Simulation summary

r²SCAN + transition-state theory run on oxygen vacancy, low-density amorphous InGaZnO4, 5.53 g/cc, 168-atom sample no. 3 (remark: a learned potential made the glass; not checked against measurements; corrected for the glass's own relaxation) finished: defect diffusivity at 100 °C in charge state +2, as log10(D in cm²/s) = -17.8, defect diffusivity at 200 °C in charge state +2, as log10(D in cm²/s) = -14.4, defect diffusivity at 300 °C in charge state +2, as log10(D in cm²/s) = -12.2, defect diffusivity at 400 °C in charge state +2, as log10(D in cm²/s) = -10.7